DFT results

crystal, symmetry, system, functional, remark, result
Nb₂N, #162, interstitial Ti (Tiᵢ) diffusion, RPBE on r2SCAN geometries, not checked against measurements, migration barrier (within the (001) plane) 0.63 eV; migration barrier (in all three dimensions) 0.63 eV; solution energy at the highest saddle (against bulk Ti) 6.54 eV
cubic Sc2O3, Ia-3, "Pt migration by the interstitial mechanism, path: the lowest for long-range travel, charge +2", DFT-r2SCAN, not checked against measurements, migration barrier 1.35 eV
NiAl, #221, "Re diffusion by exchange with a vacancy, on Ni's site, paired with a vacancy of Ni", PBEsol on r2SCAN geometries, not checked against measurements; activation energies built on it missed their lab check, migration barrier (in all three dimensions) 3.51 eV; top of the highest hop in which the guest moves (above the lowest guest-vacancy pair) 3.51 eV
MoSi₂, #139, "Bi diffusion by exchange with a vacancy, on Si's site, paired with a vacancy of Si", PBEsol on r2SCAN geometries, not checked against measurements; activation energies built on it missed their lab check, migration barrier (within the (001) plane) 1.06 eV; upper bound on the migration barrier (in all three dimensions) 1.98 eV; top of the highest hop in which the guest moves (above the lowest guest-vacancy pair) 0.44 eV
diffusion of the pair of substitutional C and a vacancy on N sites along the Σ5 (310)[001] symmetric tilt grain boundary in rock-salt TiN, -, -, RPBE, not checked against measurements, "migration barrier (along [001]) 3.01 eV; migration barrier (along [1-30]) 3.08 eV; migration barrier in the easiest direction minus the bulk's -1.13 eV; migration barrier in the easiest direction minus the bulk's, plus the segregation energy -1.51 eV"
NbC, Fm-3m, Re migration by the interstitial mechanism, PBEsol on r2SCAN geometries, not checked against measurements; the ideal crystal is unstable in this method, migration barrier (in all three dimensions) 0.70 eV; solution energy at the highest saddle (against bulk Re) 10.18 eV
diffusion of the Ni vacancy in bulk Pnma NiSi, -, -, RPBE+D4, the same calculation in r2SCAN missed its lab check, migration barrier 1.91 eV
Mo₃Si, #223, interstitial Ta (Taᵢ) diffusion, DFT-r2SCAN, not checked against measurements, "migration barrier (in all three dimensions) 2.11 eV; solution energy at the highest saddle (against bulk Ta) 9.40 eV; energy of the true interstitial above the lowest form, where it takes a host atom's site 1.56 eV; migration barrier as a true interstitial, never resting on a host atom's site 0.94 eV"
IrSi, #62, "Ti diffusion by exchange with a vacancy, on Ir's site, paired with a vacancy of Ir, axes b < a < c", optB86b-vdW on r2SCAN geometries, not checked against measurements; an upper bound; activation energies built on it missed their lab check, migration barrier (along [010]) 2.97 eV; upper bound on the migration barrier (within the (001) plane) 3.23 eV; upper bound on the migration barrier (in all three dimensions) 3.54 eV; top of the highest hop in which the guest moves (above the lowest guest-vacancy pair) 2.75 eV